Calculated properties

## low-density a-InGaZnO₄ (ρ = 4.75 g/cm³), O atom (bonded to 3 Ga; 3.94 Å from the defect) at interstitial H (charge +1; as a hydroxyl; nearest metals Ga at 2.4 Å, Ga at 2.6 Å, Zn at 2.7 Å, Zn at 2.9 Å and In at 3.2 Å)
r²SCAN results
remark: such values missed their lab check; a learned potential made the glass
¹⁷O C_Q: 5.48 MHz
η_Q: 0.54